Simulation summary

compound	symmetry	system	method	remark	result
cobalt platinum fluoride (CoPtF₆)	P-31c, no. 163	neutral Pt monovacancy, 48-atom cell	HSE06	-	calculated largest Eg near the Fermi energy 2.421 eV; calculated occupied-unoccupied gap 0.489 eV; cell spin magnetic moment 22 Bohr magnetons; largest single-site spin moment (m_max) 3.046 Bohr magnetons
Sc2InF7	Cmmm	-	HISS	-	calculated largest Eg near the Fermi energy 5.277 eV; calculated occupied-unoccupied gap 5.277 eV
Ag₂CuAsO₄	P1, no. 1	substitutional Cd on the Cu site, 20% Cd	HSE06	-	calculated largest Eg near the Fermi energy 0.818 eV; calculated occupied-unoccupied gap 0.000 eV
magnesium cadmium zinc telluride (MgCd₂ZnTe₄)	Pmm2, no. 25	-	PBEsol	-	calculated largest Eg near the Fermi energy 1.122 eV; calculated occupied-unoccupied gap 1.122 eV
Cu₂B₂SSe₃	C2, no. 5	-	DD-RSH-CAM	-	calculated largest Eg near the Fermi energy 2.642 eV; calculated occupied-unoccupied gap 2.642 eV
barium calcium cadmium antimonide (BaCaCdSb₂)	Cmc2₁, no. 36	neutral Ba monovacancy, 30-atom cell	HSE06	-	calculated largest Eg near the Fermi energy 0.700 eV; calculated occupied-unoccupied gap 0.000 eV
In₂Ga₂P₃As	Amm2, no. 38	substitutional Al on the In site, 1 in 8	r2SCAN	-	calculated largest Eg near the Fermi energy 1.167 eV; calculated occupied-unoccupied gap 1.167 eV
Sn₄SeTe₃	Cmmm, no. 65	neutral Se monovacancy, 32-atom cell	revM06	doubtful	calculated largest Eg near the Fermi energy 1.126 eV; calculated occupied-unoccupied gap 1.126 eV